We ran r²SCAN on an O atom (bonded to 1 In, 1 Ga and 1 Zn; to 1 In, 1 Ga and 2 Zn without the defect; 2.94 Å from the defect) at interstitial H (charge -1; as a hydroxyl; nearest metals Ga at 2.4 Å, Zn at 2.6 Å, In at 2.8 Å, Zn at 3.3 Å and Zn at 3.4 Å) in InGaZnO$_4$ in a low-density amorphous state at 4.75 g/cm³ (remark: such values missed their lab check; a learned potential made the glass; metals trap two of the electrons, and in HSE06 such forms are almost never as stable as charge +1; includes a lasting rearrangement of the glass) and found that its electric quadrupole coupling constant C_Q of the O-17 nucleus is 4.81 MHz and its asymmetry parameter of the nuclear quadrupole interaction is 0.49. We ran transition-state theory on optB88-vdW//r2SCAN+rVV10 on the reaction [CH3O3S]* + HfCp(NMe2)3 → NMe2* + [CH3O3S]Hf(C5H5)(NMe2)2 (HfCp(NMe2)3 = (cyclopentadienyl)tris(dimethylamido)hafnium) at a full inhibitor layer of methanesulfonic acid (bound by MeSO3H + OH* → CH3SO3* + H2O; 3.4 per nm²) on amorphous SiO2 with 4.1 OH per nm² (1.45 nm² cell, gas at 10 Pa) (remark: not checked against measurements; an unconfirmed saddle; one patch of a glass that a learned potential made; the slab has a lower form; with estimated vibrations) and found that its log10(net TOF / s⁻¹) at 150 °C, without competing reactions is -11.0, its log10(net TOF / s⁻¹) at 250 °C, without competing reactions is -9.9 and its log10(net TOF / s⁻¹) at 350 °C, without competing reactions is -9.1.